Calculated properties

When an O atom (bonded to 4 In; 2.85 Å from the defect) at an O vacancy (charge 0; the missing O was bonded to 3 In; nearest metals In at 1.7 Å, In at 1.8 Å, In at 2.2 Å, In at 3.2 Å and Ga at 3.6 Å) in amorphous phase of In-Ga-Zn-O with 3:1:1 cation stoichiometry is calculated with HSE06 on r²SCAN geometries (remark: such values missed their lab check; a learned potential made the glass), the oxygen-17 quadrupolar coupling C_Q is 2.05 MHz.

When an O atom (bonded to 2 In and 2 Zn; 3.43 Å from the defect) at interstitial H (charge +1; as a hydroxyl; nearest metals Zn at 2.4 Å, In at 2.6 Å, In at 2.7 Å, Ga at 2.9 Å and In at 3.4 Å) in InGaZnO4 in a low-density amorphous state at 5.53 g/cm³ is calculated with HSE06 on r²SCAN geometries (remark: such values missed their lab check; a learned potential made the glass; includes a lasting rearrangement of the glass), the oxygen-17 quadrupolar coupling C_Q is -1.35 MHz.

We ran r²SCAN+rVV10 on the reaction nPrCOOH → C4H7O2* + H* (by O-H scission, opening one of the surface's Si-O bonds; nPrCOOH = butanoic acid) on methylated a-SiO2 slab modeling SiOCH, bearing 2.8 Si-CH3 groups and 1.4 OH groups per nm² (surface cell area 1.45 nm²) (remark: one patch of a glass that a learned potential made; the slab may have a lower form) and found that its QTAIM charge of the reacting Si atom at the transition state is 3.35 e and its QTAIM charge of the reacting H atom at the transition state is 0.65 e.

When Zn-doped Ir(111) (one substitutional dopant, site 4.4 Å below the surface) is calculated with rev-vdW-DF2 (remark: this method missed its lab check on pure metals), the reaction energy ΔE for host + Zn(s) → Zn-substituted host + Ir(s) is 0.19 eV.

We ran CCSD(T)//ωB97X-D3(BJ) on the reaction CrO2Cl(g) + e⁻ → CrO2⁻(g) + Cl(g) (remark: not checked against measurements; some of this molecule's thresholds have a large triples correction; spin-contaminated) and found that its reaction threshold energy from thermochemistry at 0 K is 1.25 eV.

We ran rev-vdW-DF2//r²SCAN+rVV10 on the reaction CoCp2 → C10H9Co* + H* (by C-H scission; CoCp2 = bis(cyclopentadienyl)cobalt) on bare Cu(111) (0.88 nm² cell) (remark: not checked against measurements) and found that its E(adsorbed products) − E(separated reactants), with the surface annealed is -0.85 eV.

When Re on Si's site in diamond cubic Si in Fd-3m (charge 0, spin 1/2, about D2d symmetry, nucleus: Si with 4 Si at 2.35 to 2.37 Å, 3.86 Å from the atom with the most spin, mean of 4 alike) is calculated with DD-PBE0 on HSE06 geometries (remark: a mean over unlike nuclei or directions), the spin density integrated over the atom's Voronoi cell is 0.008 electrons.

We ran r²SCAN+rVV10 on an isolated slab of 6 cation layers cleaved from bulk α-Al2O3 (corundum, R-3c) along the (11-20) plane (Miller indices referred to a 4.8 × 4.8 × 13.0 Å cell, NH substituted for O, 2 per 36 Å² surface cell on each side) (remark: not checked against measurements) and found that its mean Bader charge of the cations in cation layer 1, counted inward from the surface and averaged over the two faces is 2.47 e, its mean Bader charge of the cations in cation layer 2, counted inward from the surface and averaged over the two faces is 2.51 e and its mean Bader charge of the cations in cation layer 3, counted inward from the surface and averaged over the two faces is 2.52 e.

When a Cl atom (bonded to Si, and to Hf of the surface; Cl-Si 2.32 Å, Cl-surface Hf 2.68 Å) of intact adsorbed Si(nPr)Cl3 on hydroxylated monoclinic HfO2(-111), with 2.3 terminal OH and 2.3 bridging OH per nm² (coverage 0.76 per nm²) is calculated with HSE06 ΔSCF on r²SCAN+rVV10 geometries (remark: its lab check passed, but had no case like this; at best metastable, as a reacted form is lower), the chlorine 2p3/2 ionisation energy referred to the adsorbate-free surface's vacuum level after calibration against a single measured line is 203.91 eV.

We ran transition-state theory on optB88-vdW//r²SCAN+rVV10 on tricarbonyl(trimethylenemethane)ruthenium adsorbed on a full inhibitor layer of methanesulfonic acid (bound by MeSO3H + NH2* → CH3SO3* + NH3; 3.4 per nm²) on amorphous Si3N4 with 4.3 NH2 and 4.3 NH per nm² (1.16 nm² cell, gas at 10 Pa) (remark: not checked against measurements; one patch of a glass that a learned potential made; the slab has a lower form; with estimated vibrations) and found that its log₁₀ of the equilibrium fractional surface coverage of the undissociated molecule at 250 °C, reactions excluded is -6.7.

When CH2C(C)CCCH* dissociation into CH2C(C)C* and CHC* on Ru(10-15) is calculated with rev-vdW-DF2 (remark: not checked against measurements), the energy of reaction with all species adsorbed separately is -0.65 eV.

When an isolated AlN(0001) slab of 6 cation planes built from the P6_3mc wurtzite phase (2×2 cell, adsorbates: NH2⁻ (positive face) and H⁺ (negative face), coverage 4 per 33 Å² on each face) is calculated with PBEsol on r²SCAN+rVV10 geometries (remark: not checked against measurements; unsure, as the film's gap is nearly or fully closed in r2SCAN+rVV10; sensitive to the arrangement of H), the E_vac at the face with positive polarisation charge referenced to E_vac at the face with negative polarisation charge is 2.42 eV.

When the reaction MoO((CH3)3CN)* → Mo((CH3)3CN)* + O* on Mo(321) is calculated with rev-vdW-DF2 (remark: this method missed its lab check), the E_a from the adsorbed reactant is 0.92 eV.

When an O atom (in C8H10O2Ru; bonded to C; one of 2 alike) of the adsorbed product of the step Ru(dmbd)(CO)3 → Ru(dmbd)(CO)2* + CO* (dmbd = 2,3-dimethylbutadiene) on clean Pt(111) surface (surface coverage 0.94 nm⁻²) is calculated with RPBE ΔSCF on r²SCAN+rVV10 geometries (remark: its lab check passed, but had no case like this; the program warned about the relaxation's electronic state; the product may have lower forms), the O 1s binding energy (referenced to the Fermi level, calibrated to one measured line) is 531.03 eV.

We ran r²SCAN+rVV10//rev-vdW-DF2 on SiHOC(CH3)(CHC(CH3)(O)) adsorbed on Si-terminated CoSi2(111) (remark: the same calculation in rev-vdW-DF2 missed its lab check) and found that its formation energy (gas-phase reference states: CH4, H2O, SiH4, H2) is 3.48 eV.